Crystal; Case; Functional; Remark; ΔE‡ relative to the separated reactants [eV]; ETS − EIS, with the adsorbed state as initial state (IS) [eV]; Shift of the transition-state energy by the inhibitor, inhibited less uninhibited surface, each at its best site [eV]
bare noncrystalline HfO₂; "reaction Ru(tmm)(CO)3 → Ru(tmm)(CO)2* + CO (Ru(tmm)(CO)3 = tricarbonyl(trimethylenemethane)ruthenium) at a full inhibitor layer of aniline (bound by aniline → C6H6N* + H*; 1.7 per nm²), surface cell area 1.19 nm²"; optB88-vdW//r2SCAN+rVV10; "not checked against measurements; an unconfirmed saddle; one patch of a glass that a learned potential made"; 0.96; 1.89; 0.83